Calculated properties

crystal	case	functional	remark	result
substitutional B on the Si site with added H near the SiO2/Si(001) interface	0.6 Å deep in Si, measured from interface 1	DFT (r2SCAN)	one site in one model; one charge is only metastable; the same calculation in HSE06 missed its lab check	+1/0 trap level above the silicon valence band edge -1.87 eV; 0/-1 trap level above the silicon valence band edge 2.83 eV; 0/-2 trap level above the silicon valence band edge 1.82 eV; -1/-2 trap level above the silicon valence band edge 0.81 eV
interstitial H near the interface of HfO2/SiO2 on Si(001)	4.8 Å into the amorphous HfO2 from interface 2, the first interface of SiO2 with HfO2, bonded to 1 O at charge +1, bonded to 3 Hf at charge -1	hybrid DFT (HSE06)	one site in one model; one charge is only metastable; the H stays a proton, with its electrons on the stack's own atoms; this method missed its lab check	+1/0 trap level above the silicon valence band edge 1.49 eV; (+1/0) charge transition level below the CBM of Si -0.37 eV; (+1/0) charge transition level above the VBM of amorphous SiO2 5.04 eV; separation between the amorphous SiO2 conduction-band edge and the +1/0 trap level, E_C − E_t 2.43 eV; (+1/0) charge transition level above the VBM of amorphous HfO2 4.72 eV; separation between the amorphous HfO2 conduction-band edge and the +1/0 trap level, E_C − E_t 0.83 eV